Relaxed structures from a DFT study of the reaction Ti(CH3)2Cp2* + H* → Ti(CH3)Cp2* + CH4* on Si-terminated C54-TiSi2(111) precovered with 13.2 H per nm²

They can include metastable forms and reference structures, such as a clean host or a free molecule. Learned potentials proposed many of the starting structures, and made any amorphous part.

A slab (H24Si64Ti32), relaxed in rev-vdW-DF2 with the first 40 atoms held:
120
Lattice="13.9682 0 0 -5.9337 13.0041 0 0 0 27.5" pbc="T T F"
Si 10.981 0.555 6
Si 1.509 2.181 6
Si 6.006 3.806 6
Si 10.502 5.432 6
Si 1.03 7.057 6
Si 5.526 8.683 6
Si -3.946 10.308 6
Si 0.551 11.934 6
Si 8.08 1.548 6.934
Si -1.392 3.174 6.934
Si 3.104 4.799 6.934
Si 7.601 6.425 6.934
Si -1.871 8.05 6.934
Si 2.625 9.676 6.934
Si 7.122 11.301 6.934
Si -2.35 12.927 6.934
Ti 13.449 0.798 7.256
Ti 3.977 2.423 7.256
Ti 8.473 4.049 7.256
Ti -0.999 5.674 7.256
Ti 3.498 7.3 7.256
Ti 7.994 8.925 7.256
Ti -1.478 10.551 7.256
Ti 3.019 12.176 7.256
Ti 6.051 0.165 8.19
Ti 10.548 1.791 8.19
Ti 1.076 3.416 8.19
Ti 5.572 5.042 8.19
Ti 10.068 6.667 8.19
Ti 0.597 8.293 8.19
Ti 5.093 9.918 8.19
Ti -4.379 11.544 8.19
Si 1.948 1.04 8.512
Si 6.445 2.666 8.512
Si 10.941 4.291 8.512
Si 1.469 5.917 8.512
Si 5.965 7.542 8.512
Si -3.506 9.168 8.512
Si 0.99 10.793 8.512
Si 5.486 12.419 8.512
Si 8.489 0.466 9.433
Si -0.927 2.046 9.436
Si 3.472 3.709 9.424
Si 8.035 5.307 9.411
Si -1.471 6.971 9.415
Si 3.073 8.57 9.396
Si 7.53 10.202 9.424
Si -1.899 11.814 9.43
Si 4.29 1.316 9.694
Si -0.679 4.544 9.713
Si 3.836 6.186 9.739
Si 8.333 7.801 9.713
Si -1.15 9.453 9.732
Si 3.363 11.078 9.696
Si 7.864 12.659 9.687
Si 8.837 2.928 9.76
Si 10.918 0.613 10.523
Si 5.902 3.881 10.467
Si 0.978 7.166 10.508
Si -4.104 10.39 10.502
Si 1.416 2.303 10.739
Si 10.458 5.5 10.654
Si 5.499 8.757 10.659
Si 0.536 12.053 10.728
Ti 1.348 9.635 10.949
Ti -3.664 12.87 10.937
Ti 6.786 1.549 11.043
Ti 1.771 4.802 11.028
Ti 6.284 6.335 11.003
Ti -3.143 8.019 11.011
Ti 11.324 3.081 11.058
Ti 5.882 11.265 11.055
Ti 13.425 0.85 11.881
Ti -1.175 5.817 11.885
Ti 2.958 12.229 11.943
Ti 3.834 2.439 11.972
Si 8.647 6.604 12.017
Ti 3.461 7.359 12.035
Ti 7.867 8.97 11.96
Si 3.695 9.872 11.991
Si 4.628 0.134 12.066
Ti 8.495 4.109 12.058
Ti -1.417 10.645 12.053
Si 9.16 1.735 12.225
Si 4.176 4.994 12.183
Si -0.631 8.314 12.187
Si -0.292 3.404 12.286
Si 8.296 11.584 12.287
H -2.172 7.266 12.499
H 6.825 10.402 12.487
Si 6.078 3.615 12.778
Si 1.068 6.656 12.828
Si -3.816 10.184 12.839
Si 11.121 0.521 12.89
Si 1.869 0.92 13.211
Si 5.964 7.4 13.239
H 8.714 7.701 13.205
Si 1.169 10.668 13.235
H 3.777 10.962 13.2
H -1.734 12.047 13.223
H 4.488 1.221 13.281
Si 11.032 4.185 13.281
H 2.482 2.394 13.412
H 8.773 2.794 13.399
H 3.77 6.034 13.373
H 4.517 8.135 13.443
H -1.275 9.226 13.368
H 9.562 4.893 13.458
H -2.205 5.569 13.534
H 6.717 8.767 13.52
H 1.729 12.148 13.455
H 0.362 1.261 13.553
H 7.309 4.33 13.574
H 2.237 7.501 13.558
H -0.293 11.075 13.601
H -0.011 3.491 13.773
H 2.241 0.263 14.507
H 1.52 9.978 14.521
H 11.198 3.591 14.647
H 6.14 6.766 14.588
